First-principles data

Task: estimate the PBEsol+SOC result for TiAg in Fd-3m, #227.
Answer: net magnetization 0.67 Bohr magnetons per atom

Task: estimate the optB88-vdW result for Ir2CoPdSi2 in P3m1 (-1% biaxial strain in the (0001) plane).
Answer: net magnetization 0.13 Bohr magnetons per atom

Q: What does DFT-HSE06 give for Pr2Zr2O5S2 in I4/mmm, #139 (+3% biaxial strain in the (001) plane, other dimensions held)?
A: The net magnetization is 0.36 Bohr magnetons per atom.

Task: estimate the DFT-r2SCAN result for Ta3Nb2CrC6 in P3m1 (-4.5% uniaxial strain along [1-100], other dimensions held).
Answer: net magnetization 0.18 Bohr magnetons per atom

Task: estimate the SOGGA result for VPd5 in Cmmm (-0.8% biaxial strain in the (100) plane).
Answer: net magnetization 0.07 Bohr magnetons per atom

Q: What does DFT-r2SCAN give for PtNi6Au in P4/mmm, #123?
A: The net magnetization is 0.60 Bohr magnetons per atom.

Q: What does DFT-HSE06 give for Ni4Pd3 in I4/mmm, #139?
A: The net magnetization is 0.64 Bohr magnetons per atom.

Task: estimate the DFT-HSE06 result for RbIrF6 in R-3m, #166 (on the lattice of KIrF6).
Answer: net magnetization 0.25 Bohr magnetons per atom

Task: estimate the DFT-r2SCAN result for GdIn2 in P6/mmm, #191.
Answer: net magnetization 2.42 Bohr magnetons per atom

Task: estimate the DFT-HSE06 result for FeSbO4 in I4_1md, #109 (spins ferromagnetic).
Answer: net magnetization 0.50 Bohr magnetons per atom

Task: estimate the DFT-r2SCAN result for RuRhFe2P4 in Pm (remark: doubtful).
Answer: net magnetization 0.08 Bohr magnetons per atom

Q: What does DFT-PBEsol give for B2 FeAl (+2% uniaxial strain along [110], other dimensions held)?
A: The net magnetization is 0.35 Bohr magnetons per atom.

Task: estimate the DFT-PBEsol result for KV2Br6 in P-31m (spins ferromagnetic).
Answer: net magnetization 0.56 Bohr magnetons per atom

Q: What does WC give for Sr3RuO6 in C2/m, #12 (-1.5% uniaxial strain along [100], other dimensions held)?
A: The net magnetization is 0.20 Bohr magnetons per atom.

Task: estimate the DFT-r2SCAN result for CoAg2Cu2 in I4/mmm, #139 (+1% biaxial strain in the (001) plane).
Answer: net magnetization 0.36 Bohr magnetons per atom

Q: What does vdW-DF2 give for Co4N in Pm-3m, #221 (at 4 GPa)?
A: The net magnetization is 1.25 Bohr magnetons per atom.

Q: What does DFT-PBEsol give for HfTa2VO8 in C222, #21?
A: The net magnetization is 0.21 Bohr magnetons per atom.

Task: estimate the DFT-PBEsol result for MnPb3S2Te2 in R-3m, #166.
Answer: net magnetization 0.62 Bohr magnetons per atom

Task: estimate the DFT-PBEsol result for Co2Ag3Ir3 in Amm2, #38 (on the lattice of Co2Ag3Cu3).
Answer: net magnetization 0.36 Bohr magnetons per atom

Q: What does DFT-HSE06 give for MgFePd6 in P4/mmm, #123 (+2% biaxial strain in the (001) plane)?
A: The net magnetization is 0.60 Bohr magnetons per atom.

Q: What does DFT (LDA) give for CrAu2 in I4/mmm, #139 (+2.4% uniaxial strain along [001], other dimensions held)?
A: The net magnetization is 0.00 Bohr magnetons per atom.

Q: What does DFT-HSE06 give for Ti3FePdNi3 in P4mm, #99 (on the lattice of Mn3FePdNi3)?
A: The net magnetization is 0.96 Bohr magnetons per atom.

Task: estimate the DFT-PBEsol result for NpAl3 in Pm-3m, #221 (+3% uniaxial strain along [110]) (remark: not the ground state).
Answer: net magnetization 0.97 Bohr magnetons per atom

Q: What does r²SCAN+rVV10 give for Na2OsCl6 in R-3, #148 (-0.5% biaxial strain in the (0001) plane)?
A: The net magnetization is 0.22 Bohr magnetons per atom.